First-principles data

r2SCAN+rVV10 predicts that the (11-20) surface of MgZnSeS (space group P3m1) has an ionization energy of 6.19 eV.